{"formula": "indium(II) sulfide", "sg": "P-6m2, #187", "case": "+1.5% biaxial strain in the (0001) plane", "observed": "unstrained InS (β, orthorhombic): smallest direct gap = 2.58 eV", "xc": "r2SCAN+rVV10", "calculated direct band gap [eV]": 0.869}